Calculated properties

Ti6N (P-31m, No. 162), (0001) biaxial strain, ε = +1%
functional: DFT-HSE06
calculated Eg: 0.00 eV

MgZrRuAg (P4mm, No. 99)
functional: DFT (LDA)
calculated Eg: 0.00 eV

BaMg2S3 (Immm, No. 71)
functional: DFT-PBEsol
calculated Eg: 1.82 eV

AlNiP (P-6m2, No. 187)
functional: DFT-HSE06
calculated Eg: 0.00 eV

Pb2In2O5 (P4/mmm, No. 123)
functional: SCAN+rVV10
calculated Eg: 1.24 eV

Sc2InGaN4 (P4mm, No. 99)
functional: DFT-HSE06
calculated Eg: 1.42 eV

Ag2Al2STeSe2 (C2, No. 5), (001) biaxial strain, ε = -0.5%
functional: DFT-HSE06
calculated Eg: 2.34 eV

In2Ga3BSb6 (Pmm2, No. 25)
functional: DFT-r2SCAN
calculated Eg: 0.00 eV

Al3GaN2As2 (Cmm2, No. 35)
functional: DFT-HSE06
calculated Eg: 0.00 eV

NaLuO2 (P63/mmc, No. 194)
functional: DSH
calculated Eg: 7.02 eV

Pb3PtS7Te (R3m, No. 160)
functional: DFT-HSE06
calculated Eg: 0.99 eV

Na2AlInH8 (Amm2)
functional: DFT-HSE06
calculated Eg: 5.54 eV

Pb3SeTe2 (Immm, No. 71), (001) biaxial strain, ε = -1%
functional: LC-ωPBE
calculated Eg: 4.17 eV

Rb2CdThSe4 (P2/m, No. 10)
functional: DD-PBE0
calculated Eg: 2.62 eV

gadolinium oxyfluoride (P4/nmm, No. 129)
functional: DFT-HSE06
calculated Eg: 3.81 eV

ZrVB4 (P6/mmm, No. 191)
functional: HSEsol+SOC
calculated Eg: 0.00 eV

CaCu4Sb2 (R-3m, No. 166)
functional: DFT-HSE06
calculated Eg: 0.00 eV

antifluorite potassium telluride, [001] axis strained uniaxially by +3%
functional: MN12-SX
calculated Eg: 2.15 eV

TiRhPdAg (Pmmm, No. 47)
functional: HSE12
calculated Eg: 0.00 eV

Ra4AsP3H4 (R3m)
functional: TM
calculated Eg: 0.91 eV

CsAgSiF6 (P312, No. 149)
functional: HISS
calculated Eg: 6.39 eV

AlB2N3 (Imm2, No. 44), pressurized to 6 GPa
functional: DFT-PBEsol
calculated Eg: 2.86 eV

B2SbAs (P-4m2, No. 115)
functional: DFT-HSE06
calculated Eg: 1.41 eV

ordered BBr0.5I2.5 (Pm, No. 6), pressurized to 8 GPa
functional: B1WC
calculated Eg: 2.56 eV